Computed values

An unsupported 0.76-nm-thick nanosheet with (10-10) faces, made of Ti in P63/mmc, No. 194 (6 atomic layers, Ti termination top and bottom, bulk-truncated d_12 = 0.85 Å) was studied in PBEsol on rescaled r2SCAN geometries (remark: not checked against measurements; the relaxation wasn't fully converged), where its excess energy over the bulk crystal (0 K) equals 0.610 eV/atom and its excess energy per nominal surface area (0 K) equals 2.20 J/m².